DFT results

W on Hf's site near the interface of monoclinic HfO2(001) on amorphous SiO2 (1.1 Å from interface 2 on the m-HfO2 side, 7-fold O-coordinated site) was studied in HSE06 (remark: one site in one model; includes a wider rearrangement of the stack; this method missed its lab check; includes rebonding), where its vertical trap level, charge -2 to -1, above the monoclinic HfO2 valence band edge equals 3.40 eV, its structural relaxation energy after vertical charging, q = -2 to q = -1 equals 2.00 eV and its total mass-weighted displacement, -1/-2 equals 18.3 amu^½ Å.